PW91 gives a neutral Mg antisite on the Ti site (Mg_Ti) in normal spinel magnesium orthotitanate (28-atom cell, chemical potentials of the pure elements) (remark: doubtful: it includes the strain energy of another functional's geometry) a formation energy E_f of 6.88 eV.
HSE06@PBE predicts that the (001) surface of GeSiO4 (space group P21) (7.0 Å film) has an ionization potential of 9.46 eV.
r²SCAN gives Hf3MoW2N6 (space group P-62m) a volume per atom of 10.8 Å³/atom.
LDA gives a sheet of Sn2S3Se (space group Cm) (2-layer slab) (remark: doubtful) a CBM depth below vacuum of 5.29 eV.
GGA-PBE gives the (0001) facet of GaAlO3 (space group R-3) (8.9 Å thin film) a specific surface energy of 0.92 J/m².
r²SCAN gives the (100) facet of monoclinic sodium nickel oxide (7.5 Å thin film) a net magnetic moment μ of 0.25 μ_B/atom.
GGA-PBEsol predicts that a sheet of BiSb3Se3Te3 (remark: doubtful) has an ionization potential of 5.55 eV.
EAM (force field) predicts that AgCuAl (space group C2/m) (remark: doubtful: it relaxed to a cell whose proportions differ from the given one's by over 8%) has a softest optical mode frequency at q = 0 (negative if unstable) of 71.54 cm⁻¹.
GGA-PBE gives the (010) facet of SiGe (space group Pmm2) (film thickness: 5.9 Å, termination: H) a surface energy referenced to the bulk and molecular H2 of 0.224 J/m².
PBE+D3(BJ) predicts that a sheet of InGaSe2 (space group P-3m1) (4-layer slab) has a CBM depth below vacuum of 4.73 eV.
GGA-PBE gives the (110) facet of lithium metaborate (LiBO2) (space group I-42d) (4.5 Å thin film) a CBM depth below vacuum of 1.10 eV.
GGA-PBE predicts that In substituting for Mg in MgZnO2 (space group P3m1) (under -1.5% of biaxial strain in the (0001) plane, 1 in 9) (remark: doubtful: it includes the strain energy of another functional's geometry) has a substitution energy of 3.69 eV.
GGA-PBEsol gives La3Ac (space group Pm-3m) a volume per atom of 35.8 Å³/atom.
GGA-PBEsol gives AuCuSn2 (space group Pnnm) a softest optical mode frequency at q = 0 (negative if unstable) of 29.21 cm⁻¹.
GGA-PBE predicts that a neutral O vacancy (2-fold site) in a sheet of MgH4ZnO4 (20-atom cell, from the pure elements) has a formation energy E_f of 3.51 eV.
HSE06@PBE predicts that the (100) facet of MgZn2Te3 (space group Imm2) (4.4 Å thin film) has an ionization potential of 6.08 eV.
GGA-PBEsol gives a neutral Sn vacancy defect (Vac_Sn) in Hf2CSn MAX phase (32-atom cell, chemical potentials of the pure elements) (remark: doubtful) a formation energy E_f of 2.57 eV.
r²SCAN predicts that a neutral Mg vacancy defect (Vac_Mg) in B2 MgSc (space group Pm-3m) (Mg-rich case, periodic cell with 32 atoms) has a formation energy E_f of 1.91 eV.
GGA-PBE predicts that NaLiAg2Cl4 (space group Pmm2) has a formation enthalpy of -1.16 eV per atom.
PBE0@PBE gives the (010) surface of HfSiO4 (space group Cmmm) (13.1 Å film) a calculated band-gap energy of 4.26 eV. Experiment gives bulk HfSiO4 (amorphous) a band gap of 6.0 eV.
MACE-MPA-0 (machine-learned potential) gives a neutral Se-on-Te antisite in Hg4Te3Se (space group P-43m) (32-atom cell, from the pure elements) a formation energy E_f of -0.01 eV.
LDA gives the (11-20) facet of AgIn (space group P3m1) (4.7 Å thin film) (remark: doubtful) a DOS within ~0.2 eV of E_F of 0.440 states/eV per atom.
GGA-PBEsol gives C substituting for O (C_O) in Zr3O (space group R-3c) (1/8 substitution) (remark: doubtful: it includes the strain energy of another functional's geometry) a substitution energy of 4.10 eV.
HSE06@PBE gives the (010) facet of o-hafnia (space group Pca21) (15.1 Å thin film) an ionization potential of 8.24 eV.